Calculated properties

amorphous Ga2O3, O vacancy (charge +1; the missing O was bonded to 4 Ga; nearest metals Ga at 1.8 Å, Ga at 2.2 Å, Ga at 2.2 Å, Ga at 2.3 Å and Ga at 3.4 Å) by HSE06 (remark: not checked against measurements; a learned potential made the glass) → energy of charge state q minus the mean energy of states q−1 and q+1 (q is never stable when positive) 0.28 eV
amorphous Ga-Zn oxide (Ga:Zn = 2:1), O vacancy (charge +1; the missing O was bonded to 3 Ga; nearest metals Ga at 1.8 Å, Ga at 1.9 Å, Ga at 2.7 Å, Ga at 3.4 Å and Zn at 3.4 Å) by HSE06 (remark: not checked against measurements; a learned potential made the glass) → energy of charge state q minus the mean energy of states q−1 and q+1 (q is never stable when positive) 0.55 eV
amorphous InGaZnO4, O vacancy (charge +1; the missing O was bonded to 1 In, 1 Ga and 1 Zn; nearest metals Ga at 1.8 Å, In at 2.1 Å, Zn at 2.7 Å, Zn at 3.0 Å and Ga at 3.4 Å) by HSE06 (remark: not checked against measurements; a learned potential made the glass) → energy of charge state q minus the mean energy of states q−1 and q+1 (q is never stable when positive) 1.32 eV
amorphous In-Ga-O with In:Ga = 1:1, O vacancy (charge +1; the missing O was bonded to 3 Ga; nearest metals Ga at 1.9 Å, Ga at 2.1 Å, Ga at 2.3 Å, Ga at 3.3 Å and In at 3.4 Å) by HSE06 (remark: not checked against measurements; a learned potential made the glass; the structure isn't a minimum in HSE06; it may ionize in a larger cell) → energy of charge state q minus the mean energy of states q−1 and q+1 (q is never stable when positive) 0.82 eV
amorphous phase of In-Ga-Zn-O with 1:4:1 cation stoichiometry, O vacancy (charge +1; the missing O was bonded to 1 In, 1 Ga and 1 Zn; nearest metals Ga at 1.7 Å, In at 2.0 Å, Zn at 2.5 Å, Ga at 3.2 Å and Ga at 3.5 Å) by HSE06 (remark: not checked against measurements; a learned potential made the glass) → energy of charge state q minus the mean energy of states q−1 and q+1 (q is never stable when positive) 0.80 eV
amorphous Ga-Zn-O with Ga:Zn = 1:1, O vacancy (charge +1; the missing O was bonded to 3 Ga; nearest metals Ga at 1.6 Å, Ga at 1.9 Å, Ga at 2.7 Å, Zn at 3.2 Å and Zn at 3.2 Å) by HSE06 (remark: not checked against measurements; a learned potential made the glass) → energy of charge state q minus the mean energy of states q−1 and q+1 (q is never stable when positive) 1.40 eV
amorphous phase of In-Ga-Zn-O with 1:3:6 cation stoichiometry, O vacancy (charge +1; the missing O was bonded to 1 Ga and 3 Zn; nearest metals Zn at 1.7 Å, Zn at 1.7 Å, Zn at 2.5 Å, Ga at 2.8 Å and Zn at 3.1 Å) by HSE06 (remark: not checked against measurements; a learned potential made the glass) → energy of charge state q minus the mean energy of states q−1 and q+1 (q is never stable when positive) 0.64 eV
amorphous Ga-Zn oxide (Ga:Zn = 1:2), O vacancy (charge +1; the missing O was bonded to 1 Ga and 3 Zn; nearest metals Ga at 1.6 Å, Zn at 2.0 Å, Zn at 2.2 Å, Zn at 2.3 Å and Zn at 3.2 Å) by HSE06 (remark: not checked against measurements; a learned potential made the glass) → energy of charge state q minus the mean energy of states q−1 and q+1 (q is never stable when positive) 0.54 eV